Calculated properties

gas-phase reaction MnF2 → MnF + F by ωB97M-V//PBE0-D3(BJ) -> bond dissociation enthalpy at 298 K 541.0 kJ/mol, ΔG (298 K, 1 bar) 502 kJ/mol, ΔG (500 K, 1 bar) 475 kJ/mol, ΔG (700 K, 1 bar) 449 kJ/mol
gas-phase reaction GeF4(NH3) → GeF4 + NH3 by CCSD(T)//PBE0-D3(BJ) (remark: not checked against measurements) -> bond dissociation enthalpy at 298 K 65.4 kJ/mol
gas-phase reaction CuCp(SMe2) → CuCp + Me2S by PBE0-D3(BJ) (remark: this method missed its lab check) -> bond dissociation enthalpy at 298 K 164.2 kJ/mol, ΔS_rxn at 298 K and 1 bar 141 J/(mol K)
the gas-phase reaction Hf(NHtBu)(OMe)3 → Hf(OMe)3 + NHtBu by r²SCAN-D4//PBE0-D3(BJ) (remark: not checked against measurements) -> bond dissociation enthalpy at 298 K 383.3 kJ/mol
gas-phase reaction Hf(OMe)4(NCMe) → Hf(OMe)4 + MeCN, NCMe: acetonitrile by CCSD(T)//PBE0-D3(BJ) (remark: not checked against measurements) -> bond dissociation enthalpy at 298 K 26.3 kJ/mol
gas-phase reaction WCl5(PH3) → WCl5 + PH3 by ωB97M-V//PBE0-D3(BJ) (remark: this method missed its lab check; spin-orbit coupling is treated only roughly) -> bond dissociation enthalpy at 298 K 64.6 kJ/mol, ΔG (298 K, 1 bar) 23 kJ/mol, ΔG (500 K, 1 bar) -6 kJ/mol, ΔG (700 K, 1 bar) -33 kJ/mol
gas-phase reaction Zr(NMe2)3(Me-amd) → Zr(NMe2)2(Me-amd) + NMe2, Me-amd: N,N'-dimethylacetamidinato by ωB97M-V//PBE0-D3(BJ) (remark: not checked against measurements) -> bond dissociation enthalpy at 298 K 352.1 kJ/mol, ΔG (298 K, 1 bar) 293 kJ/mol, ΔG (500 K, 1 bar) 252 kJ/mol, ΔG (700 K, 1 bar) 213 kJ/mol
the gas-phase reaction AlMe2I → AlMeI + Me by PBE0-D3(BJ) (remark: not checked against measurements) -> bond dissociation enthalpy at 298 K 326.2 kJ/mol, ΔS_rxn at 298 K and 1 bar 149 J/(mol K)